DFT results

Crystal, Space group, Case, Method, WF [eV]
CaNiSn2, Cmcm, "(010) surface, ending in Ca over 2 Sn", r2SCAN, 2.87
DyMn6Sn6, "P6/mmm, hexagonal", "(10-10) surface plane, DyMn2Sn2 termination above 2 Sn", r2SCAN, 3.88
D022 TaPd3, I4/mmm, "(001) surface, ending in 2 Pd over TaPd", r2SCAN, 4.32
Pd4Ge, "Cmmm, orthorhombic", "(110) surface plane, Pd termination above Pd and Ge", r2SCAN, 4.59
CaGaN, "P4/nmm, tetragonal", "(100) surface plane, CaGaN termination above CaGaN", r2SCAN, 3.30
CaAuGa, "Pnma, orthorhombic", "(100) surface plane, Ca termination above Ca", r2SCAN, 2.63
Y2Sc2O, "P4/mmm, tetragonal", "(110) surface plane, Sc2O termination above 2 Y", r2SCAN, 2.69
WRu6Al5, "Cmmm, orthorhombic", "(001) surface plane, 3 Al termination above 3 Ru", r2SCAN, 2.88
HfZrZn6, "P-6m2, hexagonal", "(10-10) surface plane, 2 Zn termination above Zn and Hf", r2SCAN, 4.39
MgAl2Si2, P-3m1, "(10-11) surface, ending in Al over Si", r2SCAN, 3.86
TiIrSi, Pnma, "(001) surface, ending in Ti over Si", r2SCAN, 3.98
V2CP MAX phase, -, "(10-11) surface plane, P termination above V and C", r2SCAN, 4.76
Sr3CaFe4O12, "Amm2, orthorhombic", "(100) surface plane, Fe2O3 termination above O", r2SCAN, 5.89
Ti3SiO, "Cmcm, orthorhombic", "(010) surface plane, 2 Ti termination above Si", r2SCAN, 3.72
Cu3MgFe2O8, R-3m, "(01-12) surface, ending in half a plane of Fe over CuMgO4", r2SCAN, 5.23
Mg4Pt3Au, "P4/mmm, tetragonal", "(101) surface plane, Pt termination above Mg and Au", r2SCAN, 4.03
Fe7Si, I4/mmm, "(110) surface, ending in Fe3Si over 4 Fe", r2SCAN, 3.77
Ag6CoF12, "R-3, rhombohedral", "(11-20) surface plane, Ag termination above F", r2SCAN, 6.50
ZrBe5, "P6/mmm, hexagonal", "(10-10) surface plane, ZrBe termination above Be", r2SCAN, 4.07
YScAl2, P4/mmm, "(001) surface, ending in Y over Al", r2SCAN, 3.50
Mg15Si, P-6m2, "(10-11) surface, ending in 4 Mg over 4 Mg and 4 Mg", r2SCAN, 3.79
Sr3CaIr2O9, P21/c, "(100) surface, ending in O over Sr, O, O, Ir, O and SrO", r2SCAN, 4.04
Mg5ZrPd6, "Immm, orthorhombic", "(001) surface plane, Mg2Pd2 termination above MgZrPd2", r2SCAN, 4.06
CuHgInTe3, Cm, "(100) surface, ending in HgTe over In", r2SCAN+rVV10, 3.50